r2SCAN predicts that Zr6Ir5Pd (space group P2/m) has a free-carrier plasma frequency of 4.84 eV, a root mean square (RMS) electron velocity on the Fermi surface of 4.98 ×10⁵ m/s, a ρ·λ of 11.3 ×10⁻¹⁶ Ω m², a min. plasma freq. of 4.38 eV, an ωp,max of 5.41 eV and a resistivity × MFP along the best axis of 8.79 ×10⁻¹⁶ Ω m².
r2SCAN with spin–orbit coupling gives strontium hexafluoroplumbate (SrPbF6) (space group Fm-3m) a spin splitting of the valence band of 0.00 meV, a linear-in-k valence-band spin-splitting parameter of 0.00 eV Å, a SOC-induced conduction-band spin splitting of 0.00 meV and a spin-splitting coefficient α for conduction electrons of 0.00 eV Å.
r2SCAN+U gives Cr3Ta8O24 (space group Imm2) a ΔEf of -2.93 eV atom⁻¹.
r2SCAN gives fluorcaphite (SrCa4(PO4)3F) an electron effective mass for density of states calculations of 0.52 m0, a NC (300 K) of 9.3e+18 cm⁻³, an E_CB2 − E_CB1 of 0.52 eV, a valence-band hole effective mass of 12 m0, a hole density-of-states effective mass of 12 m0 and a valence band effective density of states Nv at 300 K of 1.1e+21 cm⁻³.
r2SCAN+rVV10 predicts that La4BiPSe2 (space group P2/m) has a DOS at the Fermi level (SOC included) of 0.43 per eV per atom.
r2SCAN+U gives Cu2F3 (space group P-1) an energy above hull (E_hull) of 111 meV per atom and a ρ of 4.87 g/cm^3.
r2SCAN+U predicts that bismuth nickelate (BiNiO3) (space group R-3) has a number of 6s electrons per bismuth atom in filled states of 1.5, an occupied Bi 6s band centre relative to EF of -9.16 eV, a number of 6p electrons per bismuth atom in filled states of 1.2, an occupied Bi 6p band centre relative to EF of -4.91 eV, a number of 3d electrons per nickel atom in filled states of 8.2 and an occupied Ni 3d band centre relative to EF of -3.44 eV.
r2SCAN predicts that Mn2NiIr (space group I-4m2) has a bulk resistivity times mean free path along the axis where the product is largest of 29.9 ×10⁻¹⁶ Ω m².